- Zr₃O₂ (#167): r2SCAN formation enthalpy -2.29 eV/atom
- BS (#10): r2SCAN formation enthalpy -0.41 eV/atom
- Mg2MnTi3O8 (R-3m): r2SCAN formation enthalpy -2.96 eV/atom
- KYF₄ (#123): r2SCAN formation enthalpy -4.00 eV/atom
- PbHgS₂ (#12): PBEsol formation enthalpy -0.30 eV/atom
- ThNi₂Si₂ (#129): r2SCAN formation enthalpy -0.87 eV/atom
- Ta₂V₃Al (#194): PBEsol formation enthalpy -0.16 eV/atom
- ScO (#194): r2SCAN formation enthalpy -3.13 eV/atom
- Ru₂AlGe₂ (#116): r2SCAN+rVV10 formation enthalpy -0.30 eV/atom
- Cs₂Cd₅SnSe₈ (#15): r2SCAN+rVV10 formation enthalpy -0.88 eV/atom
- La4Si2O7Te3 (I41/amd): r2SCANh formation enthalpy -3.00 eV/atom
- YNb3O6 (P6322): HSE06 formation enthalpy -2.87 eV/atom